Calculated properties

Sr3Ag4In2 (space group C2/m) | r2SCAN | imaginary part of the dielectric constant due to interband transitions at 3 eV 4.3 | imaginary part of the dielectric constant due to interband transitions at 5 eV 4.3
Bi7 Zr10 (space group P$\bar{3}$1m, trigonal) | r2SCAN | imaginary part of the dielectric constant due to interband transitions at 3 eV 13 | imaginary part of the dielectric constant due to interband transitions at 5 eV 15
H6 Mg1 Na2 Pd1 (space group P4/mmm, tetragonal) | r2SCAN | imaginary part of the dielectric constant due to interband transitions at 0.5 eV 7.4 | imaginary part of the dielectric constant due to interband transitions at 0.75 eV 3.1 | imaginary part of the dielectric constant due to interband transitions at 1 eV 3.6 | imaginary part of the dielectric constant due to interband transitions at 1.25 eV 3.7 | imaginary part of the dielectric constant due to interband transitions at 1.5 eV 1.7 | imaginary part of the dielectric constant due to interband transitions at 2 eV 0.67
CaRuIrGa2 (space group P4/nmm) | r2SCAN | imaginary part of the dielectric constant due to interband transitions at 3 eV 11 | imaginary part of the dielectric constant due to interband transitions at 5 eV 5.1
Y2Ir3Cu (space group R-3m) | r2SCAN | imaginary part of the dielectric constant due to interband transitions at 3 eV 14 | imaginary part of the dielectric constant due to interband transitions at 5 eV 7.2
Ni8 Pd1 (space group I4/mmm, tetragonal) | r2SCAN | imaginary part of the dielectric constant due to interband transitions at 0.5 eV 48 | imaginary part of the dielectric constant due to interband transitions at 0.75 eV 32 | imaginary part of the dielectric constant due to interband transitions at 1 eV 31 | imaginary part of the dielectric constant due to interband transitions at 1.25 eV 36 | imaginary part of the dielectric constant due to interband transitions at 1.5 eV 30 | imaginary part of the dielectric constant due to interband transitions at 2 eV 21
Sr3Ir2As4 (space group C2/m) | r2SCAN | imaginary part of the dielectric constant due to interband transitions at 0.5 eV 27 | imaginary part of the dielectric constant due to interband transitions at 0.75 eV 22 | imaginary part of the dielectric constant due to interband transitions at 1 eV 23 | imaginary part of the dielectric constant due to interband transitions at 1.25 eV 17 | imaginary part of the dielectric constant due to interband transitions at 1.5 eV 14 | imaginary part of the dielectric constant due to interband transitions at 2 eV 11
Ga2 Ir1 Sr1 (space group Pmmn, orthorhombic) | r2SCAN | imaginary part of the dielectric constant due to interband transitions at 3 eV 9.5 | imaginary part of the dielectric constant due to interband transitions at 5 eV 6.9
Ge2 Mn1 Ni3 (space group P6$_3$/mmc, hexagonal) | r2SCAN | imaginary part of the dielectric constant due to interband transitions at 3 eV 13 | imaginary part of the dielectric constant due to interband transitions at 5 eV 10
TiCo2Zn (space group Fm-3m) | r2SCAN | imaginary part of the dielectric constant due to interband transitions at 0.5 eV 47 | imaginary part of the dielectric constant due to interband transitions at 0.75 eV 28 | imaginary part of the dielectric constant due to interband transitions at 1 eV 28 | imaginary part of the dielectric constant due to interband transitions at 1.25 eV 25 | imaginary part of the dielectric constant due to interband transitions at 1.5 eV 26 | imaginary part of the dielectric constant due to interband transitions at 2 eV 21
Sc4 Sn1 Zn3 (space group R$\bar{3}$m, rhombohedral) | r2SCAN | imaginary part of the dielectric constant due to interband transitions at 3 eV 14 | imaginary part of the dielectric constant due to interband transitions at 5 eV 8.2
Al2 C1 Ir1 Ti3 (space group Fd$\bar{3}$m, cubic) | r2SCAN | imaginary part of the dielectric constant due to interband transitions at 0.5 eV 114 | imaginary part of the dielectric constant due to interband transitions at 0.75 eV 52 | imaginary part of the dielectric constant due to interband transitions at 1 eV 34 | imaginary part of the dielectric constant due to interband transitions at 1.25 eV 25 | imaginary part of the dielectric constant due to interband transitions at 1.5 eV 20 | imaginary part of the dielectric constant due to interband transitions at 2 eV 17
LaMg7Zn5 (space group Imm2) | r2SCAN | imaginary part of the dielectric constant due to interband transitions at 3 eV 10 | imaginary part of the dielectric constant due to interband transitions at 5 eV 2.8
CaLaNi4Si2 (space group P-6m2) | r2SCAN | imaginary part of the dielectric constant due to interband transitions at 0.5 eV 34 | imaginary part of the dielectric constant due to interband transitions at 0.75 eV 32 | imaginary part of the dielectric constant due to interband transitions at 1 eV 19 | imaginary part of the dielectric constant due to interband transitions at 1.25 eV 17 | imaginary part of the dielectric constant due to interband transitions at 1.5 eV 14 | imaginary part of the dielectric constant due to interband transitions at 2 eV 11
Ga1 Ir5 Ta4 (space group Pmmm, orthorhombic) | r2SCAN | imaginary part of the dielectric constant due to interband transitions at 0.5 eV 60 | imaginary part of the dielectric constant due to interband transitions at 0.75 eV 40 | imaginary part of the dielectric constant due to interband transitions at 1 eV 24 | imaginary part of the dielectric constant due to interband transitions at 1.25 eV 14 | imaginary part of the dielectric constant due to interband transitions at 1.5 eV 13 | imaginary part of the dielectric constant due to interband transitions at 2 eV 20
Ag1 Cu1 Sc2 Sn2 (space group P3m1, trigonal) | r2SCAN | imaginary part of the dielectric constant due to interband transitions at 3 eV 14 | imaginary part of the dielectric constant due to interband transitions at 5 eV 8.8
In2 Pd2 Ti1 (space group Pmmn, orthorhombic) | r2SCAN | imaginary part of the dielectric constant due to interband transitions at 3 eV 16 | imaginary part of the dielectric constant due to interband transitions at 5 eV 6.5
Ba2Ir2InSn3 (space group Cm) | r2SCAN | imaginary part of the dielectric constant due to interband transitions at 3 eV 11 | imaginary part of the dielectric constant due to interband transitions at 5 eV 6.5
Ir1 Pd1 Rh1 S4 (space group Imma, orthorhombic) | r2SCAN | imaginary part of the dielectric constant due to interband transitions at 3 eV 14 | imaginary part of the dielectric constant due to interband transitions at 5 eV 6.2
Au2 Ca2 La1 (space group P4/mbm, tetragonal) | r2SCAN | imaginary part of the dielectric constant due to interband transitions at 0.5 eV 64 | imaginary part of the dielectric constant due to interband transitions at 0.75 eV 45 | imaginary part of the dielectric constant due to interband transitions at 1 eV 38 | imaginary part of the dielectric constant due to interband transitions at 1.25 eV 28 | imaginary part of the dielectric constant due to interband transitions at 1.5 eV 18 | imaginary part of the dielectric constant due to interband transitions at 2 eV 13
La3ZnGa2 (space group P-3m1) | r2SCAN | imaginary part of the dielectric constant due to interband transitions at 3 eV 10 | imaginary part of the dielectric constant due to interband transitions at 5 eV 7.1
Ca3Cu4Ga4 (space group I-43m) | r2SCAN | imaginary part of the dielectric constant due to interband transitions at 0.5 eV 58 | imaginary part of the dielectric constant due to interband transitions at 0.75 eV 30 | imaginary part of the dielectric constant due to interband transitions at 1 eV 30 | imaginary part of the dielectric constant due to interband transitions at 1.25 eV 26 | imaginary part of the dielectric constant due to interband transitions at 1.5 eV 28 | imaginary part of the dielectric constant due to interband transitions at 2 eV 18
Ga8 Pt6 Zn1 (space group R$\bar{3}$, rhombohedral) | r2SCAN | imaginary part of the dielectric constant due to interband transitions at 0.5 eV 34 | imaginary part of the dielectric constant due to interband transitions at 0.75 eV 24 | imaginary part of the dielectric constant due to interband transitions at 1 eV 14 | imaginary part of the dielectric constant due to interband transitions at 1.25 eV 12 | imaginary part of the dielectric constant due to interband transitions at 1.5 eV 9.3 | imaginary part of the dielectric constant due to interband transitions at 2 eV 15
Y3Mg3Rh2Cu (space group P-62m) | r2SCAN | imaginary part of the dielectric constant due to interband transitions at 0.5 eV 88 | imaginary part of the dielectric constant due to interband transitions at 0.75 eV 50 | imaginary part of the dielectric constant due to interband transitions at 1 eV 43 | imaginary part of the dielectric constant due to interband transitions at 1.25 eV 37 | imaginary part of the dielectric constant due to interband transitions at 1.5 eV 24 | imaginary part of the dielectric constant due to interband transitions at 2 eV 19
SrZn3Al (space group I4mm) | r2SCAN | imaginary part of the dielectric constant due to interband transitions at 3 eV 9.0 | imaginary part of the dielectric constant due to interband transitions at 5 eV 4.0
Cu2 Ga7 Y3 (space group Cmmm, orthorhombic) | r2SCAN | imaginary part of the dielectric constant due to interband transitions at 0.5 eV 49 | imaginary part of the dielectric constant due to interband transitions at 0.75 eV 45 | imaginary part of the dielectric constant due to interband transitions at 1 eV 40 | imaginary part of the dielectric constant due to interband transitions at 1.25 eV 37 | imaginary part of the dielectric constant due to interband transitions at 1.5 eV 30 | imaginary part of the dielectric constant due to interband transitions at 2 eV 19
C$_{12}$H$_2$AgCl$_2$N$_4$ (space group P2/c, monoclinic) | r2SCAN+rVV10 | imaginary part of the dielectric constant due to interband transitions at 0.5 eV 0.00 | imaginary part of the dielectric constant due to interband transitions at 0.75 eV 0.13 | imaginary part of the dielectric constant due to interband transitions at 1 eV 5.4 | imaginary part of the dielectric constant due to interband transitions at 1.25 eV 13 | imaginary part of the dielectric constant due to interband transitions at 1.5 eV 2.7 | imaginary part of the dielectric constant due to interband transitions at 2 eV 0.56
Ga5 In1 Sc6 (space group Immm, orthorhombic) | r2SCAN | imaginary part of the dielectric constant due to interband transitions at 3 eV 15 | imaginary part of the dielectric constant due to interband transitions at 5 eV 8.9
Y3Ni7Zn2 (space group R-3m) | r2SCAN | imaginary part of the dielectric constant due to interband transitions at 3 eV 12 | imaginary part of the dielectric constant due to interband transitions at 5 eV 6.4
Bi1 Rh2 Sr5 (space group I4/mcm, tetragonal) | r2SCAN | imaginary part of the dielectric constant due to interband transitions at 3 eV 10 | imaginary part of the dielectric constant due to interband transitions at 5 eV 3.6
CaPdAgSn (space group F-43m) | r2SCAN | imaginary part of the dielectric constant due to interband transitions at 0.5 eV 26 | imaginary part of the dielectric constant due to interband transitions at 0.75 eV 10 | imaginary part of the dielectric constant due to interband transitions at 1 eV 9.1 | imaginary part of the dielectric constant due to interband transitions at 1.25 eV 9.7 | imaginary part of the dielectric constant due to interband transitions at 1.5 eV 13 | imaginary part of the dielectric constant due to interband transitions at 2 eV 26
ScZrRuRh (space group F-43m) | r2SCAN | imaginary part of the dielectric constant due to interband transitions at 0.5 eV 59 | imaginary part of the dielectric constant due to interband transitions at 0.75 eV 59 | imaginary part of the dielectric constant due to interband transitions at 1 eV 49 | imaginary part of the dielectric constant due to interband transitions at 1.25 eV 37 | imaginary part of the dielectric constant due to interband transitions at 1.5 eV 27 | imaginary part of the dielectric constant due to interband transitions at 2 eV 15